Computed values

* Zr3Ti3Ge2As (space group P-62m), +2% biaxial strain in the (0001) plane: HISS volume per atom 17.9 Å³/atom
* monoclinic IrLa (space group C2/m, monoclinic): optB88-vdW DOS within ~0.4 eV of EF 0.979 states/eV per atom